a-Sc2O3, one Kr atom, at one cell's lowest site, centred 0.8 Å from the nearest atom of the undisturbed glass, closest contact Kr to O 2.69 Å; PBE0-D3(BJ) on r²SCAN+rVV10 geometries (remark: not checked against measurements; a learned potential made the glass; bonds of the glass change); solution energy (from the free gas, negative if bound): 2.77 eV